Calculated properties

compound	system	functional	remark	⁷³Ge isotropic HF parameter a [MHz]	anisotropic ⁷³Ge hyperfine coupling constant b (A∥ = a + 2b) [MHz]
zincblende Si0.5Ge0.5	substitutional Hg impurity at the Si site (Hg(Si)), an ordered alloy, charge 0, spin 1, about C3v symmetry, nucleus: Ge with 3 Si at 2.36 to 2.39 Å and 1 Hg at 2.59 Å, with the most spin, mean of 3 alike	r²SCAN on HSE06 geometries	the ground state is unsure; the isotropic part lacks core polarization	-11.3	-5.79